Computed values

r2SCAN+rVV10 run on amorphous HfO2, reaction Hf-O + NH3 → Hf-NH2 + H-O of one molecule with one Hf-O bond, at one 2.2 Å bond picked as typical, with the attacked Hf bonded to 6 O, and the leaving O to 4 Hf at angles of 99°, 102° and 105° to the bond, before the molecule comes (remark: a learned potential made the glass) finished: Bader charge on Hf at the site of attack = 2.64 e, leaving O Bader charge = -1.34 e
r2SCAN+rVV10 run on amorphous HfSiO4 network, reaction Hf-O + H2 → Hf-H + H-O of one molecule with one Hf-O bond, at one 1.94 Å bond picked for a low transition state and for a low product, with the attacked Hf bonded to 7 O, and the leaving O to 2 Hf at an angle of 122° to the bond, in the product (remark: a learned potential made the glass; other bonds change too; the attacked bond doesn't fully break) finished: Bader charge on Hf at the site of attack = 2.60 e, leaving O Bader charge = -1.30 e, Bader charge of the molecule's attacking hydrogen = -0.52 e, Bader charge on the transferred H atom = 0.66 e